Simulation summary

One H2O molecule in SiOₓ (amorphous, x = 1.5, cell formula Si44O66) (lowest-energy site in one cell, centered 2.78 Å from the nearest atom of the pristine glass, shortest contact H–O 2.02 Å) was studied in r2SCAN+rVV10 (remark: not checked against measurements; the glass is a bond-switching model), where its gas insertion energy E_ins (w.r.t. the free gas, negative for binding) equals -0.65 eV and its ΔZPE of dissolution equals 0.09 eV. Li on Al's site in TiAl3 (I4/mmm) (the lowest of the inequivalent sites) was studied in optB86b-vdW on r2SCAN geometries (remark: not checked against measurements), where its E_sol(Li), μ_Li = E_bulk(Li), μ_Al = E_bulk(Al) equals 1.12 eV. Within PBE0-D3(BJ) on r2SCAN+rVV10 geometries, one Xe atom in phosphosilicate glass (PSG) with P:Si = 1:8 (Si32P4O74 model) (lowest-energy site in one cell, centered 3.23 Å from the nearest atom of the pristine glass, shortest contact Xe–O 3.30 Å) (remark: not checked against measurements; the glass is a bond-switching model) is found to have a gas insertion energy E_ins (w.r.t. the free gas, negative for binding) of -0.31 eV. Within RPBE on rescaled r2SCAN geometries, C bound to the N vacancy in dititanium nitride (P4_2/mnm, #136) (C neighboring 6 Ti, incl. N vacancy formation, μ_C from CH4 with H2 as product, μ_N from pure N) (remark: not checked against measurements) is found to have an E_sol (no ZPE) of 2.83 eV and a solution energy with zero-point vibrational energy (ZPVE) evaluated at the r2SCAN level of 2.29 eV. Within r2SCAN+rVV10 on r2SCAN geometries, an Ca atom dissolved interstitially in amorphous Si3N4 (charge q = +2, E_F − E_VBM = E_g/2, mean of the per-cell minimum-energy sites) (remark: not checked against measurements; a learned potential made the glass; the guest binds to a flaw of the glass in some cells) is found to have a formation energy in the Ca-rich limit (bulk Ca reference) of -1.63 eV and a solution energy relative to a free Ca atom of -3.86 eV. Within r2SCAN+rVV10 on r2SCAN geometries, an extra La atom in amorphous SiO2 with one OH group to six Si (charge +2, Fermi level at mid-gap, mean over cells' lowest sites) (remark: not checked against measurements; the glass is a bond-switching model; charge or spin leaves the guest in some cells) is found to have a formation energy in the La-rich limit (bulk La reference) of -1.62 eV and a solution energy relative to a free La atom of -5.83 eV. Within HSE06 on r2SCAN geometries, an extra Cu atom in organosilicate glass (SiCOH) with one methyl group to three Si (charge -1, Fermi level at mid-gap, mean over cells' lowest sites) (remark: not checked against measurements; the glass is a bond-switching model) is found to have a solution energy relative to a free Cu atom of 1.32 eV. an Ge atom dissolved interstitially in amorphous Ti42C17N41 (starting positions at the largest voids, after relaxation, mean over sites) was studied in PBEsol on r2SCAN geometries (remark: not checked against measurements; a learned potential made the glass), where its formation energy in the Ge-rich limit (bulk Ge reference) equals 0.86 eV.